the reaction COH* → CO* + H* on Ru(10-15); r²SCAN+rVV10//rev-vdW-DF2 (remark: not checked against measurements); reaction energy with each species adsorbed separately: -1.10 eV
bond scission of adsorbed CH2C(O)CHCHCH that gives CH2C(O)CHCCH* and H* on molybdenum (110); RPBE//rev-vdW-DF2 (remark: not checked against measurements); reaction energy with each species adsorbed separately: -0.47 eV